Crystal; Case; Theory; Remark; Average initial-state binding-energy shift ΔE_B of the Si 2p level from its mean in the silicon interior [eV]; Minimum initial-state Si 2p core-level shift relative to the mean line inside the Si [eV]; Maximum initial-state Si 2p CLS with respect to the Si-interior average [eV]
Si(111) with an overlayer of SiO2 (model 2); model's 5 Si atoms bonded to three O and one Si in the Si in a stack; PBEsol on HSE06 geometries; "atoms' shifts narrowly missed their lab check; one small model of the interface; the frozen core made Si's shifts 12% too large in test molecules"; 1.15; 0.98; 1.29